First-principles data

Compound, Space group, Case, Functional, Remark, Result
Zn₃BeTe₄, "I4̄2m, no. 121", "Li substitutional on Zn (Li_Zn), Wyckoff position 2a (0, 0, 0)", r²SCAN+rVV10 with HSE06 band edges, -, acceptor ionization energy (0/-) 0.07 eV; (0/-) thermodynamic transition level below the conduction band edge 2.72 eV
CaH₂P₂O₇, "C2/c, no. 15", Li substitutional on Ca (Li_Ca), HSE06, further charges may be stable, acceptor ionization energy (0/-) 1.37 eV; (0/-) thermodynamic transition level below the conduction band edge 6.33 eV
scheelite SrWO₄, "I4₁/a, no. 88", Sr-on-W antisite (Sr_W), r²SCAN with HSE06 band edges, -, acceptor ionization energy (0/-) 2.14 eV; (0/-) thermodynamic transition level below the conduction band edge 3.91 eV; (3-/4-) thermodynamic transition level above the valence band edge 3.31 eV; (3-/4-) thermodynamic transition level below the conduction band edge 2.74 eV
Ba₂InGaO₅, "Imma, no. 74", Mg substitutional on Ga (Mg_Ga), r²SCAN with HSE06 band edges, further charges may be stable, acceptor ionization energy (0/-) 0.35 eV; (0/-) thermodynamic transition level below the conduction band edge 2.56 eV
baddeleyite-type HfO₂, -, N substitutional on O complexed with a Ta substitutional on Hf (N_O–Ta_Hf), HSE06, N_O–Ta_Hf(+6) has rearranged away from the named sites; N_O–Ta_Hf(+6) may not be converged; the host may rearrange around N_O–Ta_Hf(+5), (6+/5+) thermodynamic transition level above the valence band edge 0.30 eV; (6+/5+) thermodynamic transition level below the conduction band edge 5.39 eV
wurtz-stannite Ag₂CdSiS₄, -, S-on-Cd antisite (S_Cd), r²SCAN with HSE06 band edges, further charges may be stable, (-/2-) thermodynamic transition level above the valence band edge 1.36 eV; (-/2-) thermodynamic transition level below the conduction band edge 0.84 eV
C₄H₆N₈S₂, "P2₁/c, no. 14", N vacancy (V_N), HSE06, further charges may be stable, acceptor ionization energy (0/-) 4.09 eV; (0/-) thermodynamic transition level below the conduction band edge 0.47 eV
Ag₃NbSe₂S₂, "Cmm2, no. 35", F substitutional on Se (F_Se), r²SCAN+rVV10 with HSE06 band edges, -, (+/0) thermodynamic transition level above the valence band edge 1.22 eV; donor ionization energy (+/0) 1.07 eV; acceptor ionization energy (0/-) 1.65 eV; (0/-) thermodynamic transition level below the conduction band edge 0.63 eV